Simulation summary

Compound, Symmetry, Theory, Result
Al3MnPt4Y2, P-4m2, r²SCAN, total DOS at the Fermi energy calculated with SOC 0.48 per eV per atom; cohesive energy per atom with spin-orbit coupling (SOC) 5.38 eV per atom
hexagonal Laves phase Os2Sc, -, r²SCAN, volume 17 Å³ per atom
CsF3Tl2, Pmc2_1, HSE, calculated band gap 3.2 eV
AsBiHg, Cmcm, r2SCAN+rVV10, As 4s orbital occupancy per atom 1.8; occupied As 4s band center relative to the Fermi level -10.71 eV; As 4p orbital occupancy per atom 3.7; occupied As 4p band center relative to the Fermi level -2.98 eV